DFT results

NbZr2TiN2 in Amm2, at the lattice parameters of HfZr2TiN2 by mBEEF => reflectance at 589 nm 50.85 %, refractive index at 589 nm 3.348, extinction coefficient at 589 nm 2.888, refractive index at 193 nm 1.676, extinction coefficient at 193 nm 2.143
In2ZnSiO4 in C2/m, +1.5% biaxial strain in the (001) plane by r2SCAN => reflectance at 589 nm 40.40 %, refractive index at 589 nm 2.899, extinction coefficient at 589 nm 2.062, refractive index at 193 nm 1.540, extinction coefficient at 193 nm 0.907
1T-titanium(IV) selenide in P-3m1, uniaxial [1-100] strain of +0.75% by MS2 => reflectance at 589 nm 38.68 %, refractive index at 589 nm 2.054, extinction coefficient at 589 nm 2.018, refractive index at 193 nm 1.052, extinction coefficient at 193 nm 1.584 [experiment: unstrained TiSe2 (P-3m1): refractive index 5.92]
Fe3NiN4 in P-43m by r2SCAN => reflectance at 589 nm 66.43 %, extinction coefficient at 589 nm 4.277, refractive index at 193 nm 1.159
Ga3Al3N5P in Pmm2 by r2SCAN => reflectance at 589 nm 18.09 %, refractive index at 589 nm 2.476, extinction coefficient at 589 nm 0.087, refractive index at 193 nm 2.697, extinction coefficient at 193 nm 1.761
rutile-type ruthenia, [100], [001] shear strain component = +4.5% by PBEsol => reflectance at 589 nm 39.36 %, refractive index at 589 nm 0.729, extinction coefficient at 589 nm 1.349, refractive index at 193 nm 2.247, extinction coefficient at 193 nm 1.273
V5Ru4Pt in P4/mmm by PBEsol => reflectance at 589 nm 64.75 %, refractive index at 589 nm 4.785, extinction coefficient at 589 nm 4.564, refractive index at 193 nm 0.845, extinction coefficient at 193 nm 2.647
Zr2TiPd2Ni2As4 in Pm, (001)-plane biaxial strain: -3% by PBEsol => reflectance at 589 nm 53.98 %, refractive index at 589 nm 3.433, extinction coefficient at 589 nm 3.192, refractive index at 193 nm 1.925, extinction coefficient at 193 nm 2.163
WAlSe4 in C2/m by MGGAC => reflectance at 589 nm 39.53 %, refractive index at 589 nm 3.001, extinction coefficient at 589 nm 1.961, refractive index at 193 nm 2.204, extinction coefficient at 193 nm 1.765
Ag2WBr6 in R-3, (0001)-plane biaxial strain: -0.75% by r²SCAN-L => reflectance at 589 nm 21.27 %, refractive index at 589 nm 2.314, extinction coefficient at 589 nm 0.880, refractive index at 193 nm 2.260, extinction coefficient at 193 nm 0.860
Hf3Ir2PdGaAl2 in Amm2 by MS-PBEl => reflectance at 589 nm 53.11 %, extinction coefficient at 589 nm 3.086, refractive index at 193 nm 1.424, extinction coefficient at 193 nm 2.484
RbICl6 in R-3m by PBEsol (remark: doubtful: two programs disagree under PBEsol) => reflectance at 589 nm 34.01 %, extinction coefficient at 589 nm 0.700
Sr2Ir2GeSi in P4mm by PBEsol => reflectance at 589 nm 42.55 %, refractive index at 589 nm 2.531, extinction coefficient at 589 nm 2.270, refractive index at 193 nm 1.449, extinction coefficient at 193 nm 1.673
RhSiS in P2_1/c by r2SCAN => reflectance at 589 nm 40.18 %, refractive index at 589 nm 3.845, extinction coefficient at 589 nm 1.496, refractive index at 193 nm 1.808, extinction coefficient at 193 nm 1.952
W2C in P-31m, -1% biaxial strain in the (11-20) plane by PBEsol => reflectance at 589 nm 48.48 %, refractive index at 589 nm 3.321, extinction coefficient at 589 nm 2.667, refractive index at 193 nm 2.161, extinction coefficient at 193 nm 2.142
PdPb in Pnma by PBEsol => reflectance at 589 nm 63.78 %, refractive index at 589 nm 2.445, extinction coefficient at 589 nm 3.890, refractive index at 193 nm 1.032, extinction coefficient at 193 nm 1.901